Simulation summary

Within GGA-PBEsol, AuAsTe in P-1 is found to have a formation enthalpy of 0.01 eV per atom.

Within r2SCAN meta-GGA, Cd3Zn2HgO6 in C2/m is found to have a formation enthalpy of -1.13 eV per atom.

CaPt2AlGe in P4/nmm was studied in PET-OMat-S (machine-learned potential), where its formation enthalpy equals -0.92 eV per atom.

TaWCr2 in P4/mmm was studied in GGA-PBEsol, where its formation enthalpy equals -0.02 eV per atom.